Simulation summary

Task: estimate the rSCAN result for TiMn4Al in F-43m (-1.5% biaxial strain in the (111) plane).
Answer: volume 11.8 Å^3/atom